Within r2SCAN+rVV10//rev-vdW-DF2, the reaction AlH2(Cp)* → AlH(Cp)* + H* on Al-terminated Al3Ti(110) (remark: the same calculation in rev-vdW-DF2 missed its lab check) is found to have an intrinsic activation energy of the surface step, from the adsorbed reactant of 0.53 eV and an apparent activation barrier, referenced to the gas-phase reactant of -1.92 eV.
the product complex of the gas-phase protolysis Al(CH3CH(CH3)O)(CH3)2 + HI → Al(CH3)2I + CH3CH(CH3)OH (singlet) was studied in ωB97X-D3(BJ), where its H–O separation for the bond created by the reaction equals 0.97 Å and its Mayer bond order for the hydrogen–oxygen bond established in the course of the reaction equals 0.92.
The reaction HfCl4 → HfCl3* + Cl* on amorphous TiO₂ with 4.1 OH/nm² (at a gas pressure of 10 Pa, in a 1.46 nm² simulation cell) was studied in transition-state theory on HSE06-D3(BJ)//r2SCAN+rVV10 (remark: r2SCAN+rVV10 missed its lab check on sticking probabilities; one patch of a glass that a learned potential made; other bonds change too; the product can fall back, so it assumes a further step that takes 1 s), where its log10(net TOF / s⁻¹) at 150 °C, without competing reactions equals -6.7, its log10(net TOF / s⁻¹) at 250 °C, without competing reactions equals -5.5, its log10(net TOF / s⁻¹) at 350 °C, without competing reactions equals -4.8 and its log10(net TOF / s⁻¹) at 450 °C, without competing reactions equals -4.2.
The etch step (*Si)Ge(OH)3 + H2O(g) → *SiH + Ge(OH)4(g) (H2O breaking the last Ge-Si back bond; once the site has reacted with 2 H2O) on H/Si₀.₅Ge₀.₅(100)-(2×1) at a coverage of one H on each dimer atom (Ge site with initial Ge-O bond lengths of 1.78, 1.79 and 1.80 Å and Ge-Si of 2.39 Å, cleavage of the 2.39 Å bond, 1.22 nm² surface cell) was studied in HSE06-D3(BJ)//r2SCAN+rVV10 (remark: r2SCAN+rVV10 missed its lab check on barriers; a higher saddle may lie on the way; may include the relief of strain in an etched pit; one random arrangement of the alloy; the saddle covers only part of the step), where its reverse activation barrier with respect to the adsorbed final state equals 1.71 eV.
Within r2SCAN+rVV10, hydroxylated α-Al₂O₃(0001) (15.3 bridging OH per nm²) with adsorbed SnCl₄ (molecularly adsorbed at 0.73 per nm²) (remark: a bond of the surface opens) is found to have an E_def(surface) of 1.14 eV, an energy cost of distorting the adsorbate from its free geometry to its adsorbed geometry of 2.13 eV, an adsorbate-slab interaction energy, excluding deformation energies of -4.40 eV, a nonlocal vdW term of the adsorption energy of -0.49 eV, an adsorption-induced change in zero-point energy of 0.03 eV and a highest harmonic vibrational frequency of the adsorbate of 350 cm^-1.
C5Me5H adsorbed on α-cristobalite SiO2(101) with 4.9 single silanols per nm² (coverage 0.61 per nm², intact) was studied in r2SCAN+rVV10, where its E_def(surface) equals 0.10 eV, its energy cost of distorting the adsorbate from its free geometry to its adsorbed geometry equals 0.01 eV, its adsorbate-slab interaction energy, excluding deformation energies equals -0.97 eV and its nonlocal vdW term of the adsorption energy equals -0.44 eV.
hexagonal SiC (4H, P6₃mc) with 1.0×10²¹ Sn atoms/cm³ occupying 2.08% of the Si positions (dopants: neutral and periodic, site: hexagonal, neighbors: 4 C, lattice: undoped r2SCAN, site symmetry: 3m, SOC: off) was studied in r²SCAN (remark: not checked against measurements; another form is close in energy, and other methods may prefer it), where its Ω_cell × rms electron–dopant matrix element M_kk′ for k and k′ 1.18 Å⁻¹ apart at 0.00 eV from the band edge equals 17 eV Å³.
Within r2SCAN+rVV10//rev-vdW-DF2, atomic Si adsorbed on Si-terminated CoSi2(111) (remark: the same calculation in rev-vdW-DF2 missed its lab check) is found to have a formation energy with SiH₄(g) and H₂(g) as reference states of -0.31 eV.
Within r²SCAN, a Ga atom (bonded to 4 O; 3.18 Å from the defect) at an O vacancy holding one H (charge +1; as H on metal; the missing O was bonded to 2 Ga and 1 Zn; nearest metals Zn at 2.2 Å, Ga at 2.2 Å, Ga at 2.4 Å, Zn at 2.8 Å and Ga at 3.2 Å) in amorphous form of InGaZnO₄ (remark: such values missed their lab check; a learned potential made the glass) is found to have a quadrupole interaction constant C_Q of the ⁷¹Ga nucleus of -18.1 MHz and an asymmetry η_Q of the quadrupole coupling tensor of 0.88.
wurtzite ZnO doped with 33.3% Mg on the cation sites ((0001) film, biaxial strain ε = -1%, one Zn₃₂Mg₁₆O₄₈ quasirandom cell, no domain walls) was studied in DFT-LDA (remark: not checked against measurements), where its stiffness coefficient C11 equals 217 GPa, its stiffness coefficient C12 equals 133 GPa, its stiffness coefficient C13 equals 118 GPa, its stiffness coefficient C33 equals 230 GPa and its stiffness coefficient C44 equals 39 GPa.
Within r2SCAN-D4//ωB97X-D3(BJ), gaseous Rh(hfac)(cod) (name: (1,5-cyclooctadiene)(hexafluoroacetylacetonato)rhodium) (remark: not checked against measurements) is found to have a vertical ionisation energy (VIE) of 7.63 eV, an adiabatic ionization energy of 7.49 eV, a vertical electron affinity EA_v of 1.08 eV, an EA_adiab of 1.61 eV and a VDE (anion) of 1.82 eV.
Within rev-vdW-DF2, adsorbed CH₃C(CH₃)O on Rh(111) (remark: this method missed its lab check) is found to have a binding energy to the surface (negative if bound) of -0.91 eV and a formation energy referenced to gas-phase CH₄, H₂O and H₂ of 1.95 eV.
the gas-phase dissociative electron attachment e⁻ + SiHCl → SiCl⁻ + H was studied in CCSD(T)//ωB97X-D3(BJ) (remark: not checked against measurements), where its thermochemical reaction threshold ΔE(0 K) equals 1.88 eV.
the dissociation of GeF₂Cl₂ into GeFCl₂ and F in the gas phase was studied in r2SCAN-D4//ωB97X-D3(BJ) (remark: not checked against measurements), where its bond dissociation energy at 0 K equals 5.06 eV.
The reaction Si-O + H2O → Si-OH + H-O of one molecule with one Si-O bond in B/P co-doped amorphous silica (3 B and 2 P per 14 Si, Si₂₈B₆P₄O₇₅ supercell) (lowest identified by screening such bonds) was studied in r2SCAN+rVV10 (remark: barely checked against measurements; the glass is a bond-switching model; probably about 0.2 eV too low, to judge by coupled cluster on molecules; the molecule may have easier ways to react), where its barrier height ΔE‡ relative to the infinitely separated molecule and glass equals 0.32 eV.
Within ωB97M-V//r2SCAN+rVV10, PCl₃ on hydroxylated monoclinic ZrO₂(1̄11) with 4.5 bridging OH per nm² (coverage 0.75 per nm², reacted: split into PCl (on O) and 2 × Cl (on Zr), 2 P-Cl bonds opened) (remark: not checked against measurements; other products may be lower) is found to have a reactive adsorption energy from the gas (negative if exothermic) of -2.22 eV.